DFT results

pristine α-Al2O3(0001), reacted SF4 (split into F3S (on O) and F (on Al)), θ = 0.73 nm⁻² by r2SCAN on r2SCAN+rVV10 geometries (remark: other products may be lower) → ΔVL on adsorption with respect to the adsorbate-free substrate 0.52 eV
clean m-HfO2(-111), intact adsorbed EtCOOH, θ = 0.76 nm⁻² by r2SCAN on r2SCAN+rVV10 geometries (remark: at best metastable, as a reacted form is lower; a bond of the surface opens) → ΔVL on adsorption with respect to the adsorbate-free substrate -0.23 eV
monoclinic ZrO2(001) hydroxylated to 7.5 bridged OH groups/nm², adsorbed product of the step O-H* + SiMe3(NMe2) → O-SiMe3* + HNMe2, θ = 0.93 nm⁻² by r2SCAN on r2SCAN+rVV10 geometries (remark: the product may have lower forms) → ΔVL on adsorption with respect to the adsorbate-free substrate -0.15 eV
hydroxylated α-cristobalite SiO2(101) (single silanols, 4.9 OH/nm²), intact adsorbed bis(N,N'-diisopropylacetamidinato)magnesium, θ = 0.61 nm⁻² by r2SCAN on r2SCAN+rVV10 geometries (remark: at best metastable, as a reacted form is lower) → ΔVL on adsorption with respect to the adsorbate-free substrate -0.63 eV
uncovered (111) face of Y2O3 in its bixbyite form, reacted EtSH (split into C2H5S (on Y) and H (on O)), θ = 0.52 nm⁻² by r2SCAN on r2SCAN+rVV10 geometries (remark: other products may be lower) → ΔVL on adsorption with respect to the adsorbate-free substrate -0.22 eV
clean Cu2O(111) surface, reacted SiH4 (split into SiH3 (on Cu and O) and H (on Cu)), θ = 0.81 nm⁻² by r2SCAN on r2SCAN+rVV10 geometries (remark: another termination may be more stable; the surface is metastable, as it has a lower form; includes a rearrangement of the slab; other products may be lower) → ΔVL on adsorption with respect to the adsorbate-free substrate -0.29 eV
pristine (0001) facet of β-phase Si3N4, reacted SiH2(NHtBu)2 (split into C8H19N2Si (on N and Si), H (on Si) and 2 × H (on N)), θ = 0.67 nm⁻² by r2SCAN on r2SCAN+rVV10 geometries (remark: the surface is metastable, as it has a lower form; other products may be lower) → ΔVL on adsorption with respect to the adsorbate-free substrate -0.91 eV
amorphous Ta2O5 with 4.7 OH groups/nm², intact adsorbed SiMe3(NMe2), θ = 0.79 nm⁻² by r2SCAN on r2SCAN+rVV10 geometries (remark: one small patch, and a learned potential made the glass; the surface is metastable, as it has a lower form; at best metastable, as a reacted form is lower) → ΔVL on adsorption with respect to the adsorbate-free substrate -0.26 eV
clean InP(110) surface, adsorbed product of the step MeOH → OMe* + H* (MeOH dissociates at a bond to H), θ = 0.68 nm⁻² by r2SCAN on r2SCAN+rVV10 geometries (remark: the product may have lower forms) → ΔVL on adsorption with respect to the adsorbate-free substrate 0.04 eV
bare zinc-blende ZnS(110), intact adsorbed EtOH, coverage 0.82 per nm² by r2SCAN on r2SCAN+rVV10 geometries → ΔVL on adsorption with respect to the adsorbate-free substrate -0.60 eV
buckled-dimer Si0.5Ge0.5(100)p(2×2) surface without adsorbates, intact adsorbed HfCp(NMe2)3, θ = 0.82 nm⁻² by r2SCAN on r2SCAN+rVV10 geometries (remark: one random arrangement of the alloy; partly dissociated, with a bond stretched by over 18%; at best metastable, as a reacted form is lower) → ΔVL on adsorption with respect to the adsorbate-free substrate -1.09 eV
fluorinated anatase TiO2(101), with 5.2 terminal F and 5.2 bridging F per nm², intact adsorbed HfCl4, coverage 0.86 per nm² by r2SCAN on r2SCAN+rVV10 geometries → ΔVL on adsorption with respect to the adsorbate-free substrate 0.62 eV
chlorine-passivated Si(111) surface with one Cl per outermost Si atom, reacted ClF3 (split into Cl (on Si), 2 × F (on Si) and Cl2FSi (with Cl2Si from the slab, with no bond to the surface)), θ = 0.87 nm⁻² by r2SCAN on r2SCAN+rVV10 geometries (remark: other products may be lower) → ΔVL on adsorption with respect to the adsorbate-free substrate -0.14 eV
4H-SiC slab with a bare (11-20) face, intact adsorbed EtSH, θ = 0.93 nm⁻² by r2SCAN on r2SCAN+rVV10 geometries (remark: at best metastable, as a reacted form is lower) → ΔVL on adsorption with respect to the adsorbate-free substrate -1.19 eV
(0001) face of wurtzite-structure ZnO after hydroxylation, carrying 5.6 OH bridges per nm², intact adsorbed SiH4, θ = 0.92 nm⁻² by r2SCAN on r2SCAN+rVV10 geometries (remark: the slab has an unscreened polarization field; at best metastable, as a reacted form is lower; a bond of the surface opens) → ΔVL on adsorption with respect to the adsorbate-free substrate 1.00 eV
hydroxylated hexagonal La2O3(0001), with 10.0 OH per nm², intact adsorbed iPrOH, coverage 0.83 per nm² by r2SCAN on r2SCAN+rVV10 geometries (remark: one of several forms of this termination; the surface is metastable, as it has a lower form) → ΔVL on adsorption with respect to the adsorbate-free substrate 0.00 eV